According to r2SCAN+rVV10, the reaction AsH3(g) → AsH2* + H* (dissociative adsorption) at the two atoms of one dimer (bare Si and bare Si) on clean Si(001)-(2×1) surface with one Sb substituted just below the reaction site (2.36 nm² cell) has a As-Si distance at the transition state (a bond that the reaction forms) of 2.40 Å, a H-Si distance at the transition state (a bond that the reaction forms) of 2.06 Å, a As-H distance at the transition state (a bond that the reaction breaks) of 1.67 Å and a lower bound on the transition state's imaginary frequency of 869 cm-1.
According to r2SCAN+rVV10, the reaction AsH2C(CH3)3(g) → AsHC(CH3)3* + H* (dissociative adsorption; AsHC(CH3)3 goes to the Si atom and H to the Ge atom) at the two atoms of one dimer (bare Si and bare Ge) on otherwise H-covered Si(001) with a (2×1) reconstruction (2.36 nm² cell) has a As-Si distance at the transition state (a bond that the reaction forms) of 2.38 Å, a H-Ge distance at the transition state (a bond that the reaction forms) of 2.17 Å, a As-H distance at the transition state (a bond that the reaction breaks) of 1.64 Å and a lower bound on the transition state's imaginary frequency of 688 cm-1.
At the r2SCAN+rVV10 level, the reaction AsH2C(CH3)3(g) → AsHC(CH3)3* + H* (dissociative adsorption) at two neighbouring rebonded atoms at a step's foot (bare Si and bare Si) on otherwise H-terminated Si(001)-(2×1) with rebonded SB steps (4.73 nm² cell) shows a As-Si distance at the transition state (a bond that the reaction forms) of 2.36 Å, a H-Si distance at the transition state (a bond that the reaction forms) of 2.24 Å, a As-H distance at the transition state (a bond that the reaction breaks) of 1.59 Å and a lower bound on the transition state's imaginary frequency of 95 cm-1.